Calculated properties

## Ni20Co3B6 (Fm-3m, cubic), double counting: fixed, bands: pbesol, kelvin: 600
PBEsol+DMFT at 600 K with a fixed double counting results
percentage of magnetic-ion-derived states at the poorer edge of the DMFT gap E_g, reported as 0 if E_g is zero or set by a wide band: 0.00 %